Computed values

With HSE, we obtain for Al replacing Si complexed with F replacing O in low quartz (silica) (charge +1, spin 1/2, about C1 symmetry, nucleus: O with 1 Si at 1.63 Å and 1 Al at 1.70 Å, 2.62 Å from the atom with the most spin) (remark: HSE06, which gave the structure, may spread the hole too far) a net p-electron spin within the atom's projector augmented-wave sphere of 0.287 electrons. With HSE, we obtain for a vacancy of O next to a vacancy of O in monoclinic HfO2 (space group P21/c) (charge +1, spin 1/2, on the O site with 4 Hf at a mean 2.20 Å and the O site with 3 Hf at a mean 2.08 Å, about C1 symmetry, nucleus: O with 4 Hf at 2.16 to 2.27 Å, 6.05 Å from the atom with the most spin) a net p-electron spin within the atom's projector augmented-wave sphere of 0.005 electrons.